r²SCAN+rVV10 predicts that an adsorbed 2-atom Pd cluster on hydroxylated monoclinic-phase HfO$_2$(-111) carrying 2.3 terminal and 2.3 bridging OH per nm² (minimum-energy surface-parallel geometry) has a shortest Pd-Pd distance in the cluster of 2.88 Å, a minimum distance to surface O atoms of 2.14 Å, a cluster charge by Bader (QTAIM) partitioning of 0.05 e, a Hirshfeld net spin population N↑ − N↓ of the cluster of 0.0 μ_B and a cluster–substrate binding energy excluding the relaxation of the detached cluster (positive = bound) of 4.03 eV.
PBEsol predicts that a Pd cluster with 6 atoms on θ-TaN(0001), the next N sites being fully occupied by NH (minimum-energy surface-parallel geometry) (remark: a lower flat form between the capping groups may have been missed; an idealized termination) has a shortest Pd-Pd distance in the cluster of 2.41 Å, a minimum distance to surface H atoms of 2.19 Å, a cluster charge by Bader (QTAIM) partitioning of -0.49 e, a Hirshfeld net spin population N↑ − N↓ of the cluster of 0.0 μ_B and a cluster–substrate binding energy excluding the relaxation of the detached cluster (positive = bound) of 1.90 eV.